When amorphous In-Ga-Zn oxide (In:Ga:Zn = 5:1:3) (defect-free) is calculated with LAK on r²SCAN geometries (remark: such values missed their lab check; a learned potential made the glass), the mean absolute ¹⁷O quadrupolar coupling constant C_Q averaged over 6 quenched samples is 2.80 MHz, the minimum over 6 quenched structures of the average absolute quadrupolar coupling C_Q for ¹⁷O is 2.62 MHz, the mean absolute C_Q(¹⁷O), max. of 6 quenched samples is 2.91 MHz, the 1σ spread of the average magnitude of the ¹⁷O nuclear quadrupole coupling constant (C_Q) over 6 quenched structures is 0.11 MHz, the mean size of the quadrupole coupling C_Q of ⁶⁷Zn, mean over 6 quenched samples is 21.0 MHz and the lowest average absolute ⁶⁷Zn quadrupole coupling constant C_Q of 6 quenched models is 19.9 MHz.